[transition-state theory on rev-vdW-DF2//r²SCAN+rVV10 (no better than guessing on published processes)] adsorbate-free TiC(100) paired with non-crystalline SiO2 bearing 4.1 OH per square nanometre, initial uptake of HfCl4 after the inhibitor (dimethylamino)trimethylsilane (100 Pa; a full layer wherever it stays), precursor at 10 Pa (remark: this method missed its lab check on sticking probabilities; first steps on ideal surfaces, not a film's selectivity; one patch of a glass that a learned potential made; the slab has a lower form; this approach missed its lab check on selectivity; uptake on SiO2 may be too high; uptake on TiC(100) may be too high): lg of the uptake rate on TiC(100) relative to that on SiO2, at 150 °C = 16.5, lg of the uptake rate on TiC(100) relative to that on SiO2, at 250 °C = 14.3